[PBE0] NaLiWO4 [I-4, no. 82]: computed minimum direct band gap = 7.542 eV
[PBEsol] Ca2SnTe5 [Cm, no. 8], using the Ba2SnTe5 cell parameters: electronic density of states near the Fermi level (within about 0.2 eV) = 0.114 states/eV per atom
[SevenNet-l3i5 (machine-learned potential)] Fe7Cu [Fm-3m] (remark: without LO-TO splitting): highest-frequency Γ mode without LO–TO splitting = 275 cm⁻¹
[SCAN] CsHgInCl6 [P312, no. 149]: average volume per atom = 34.2 Å³/atom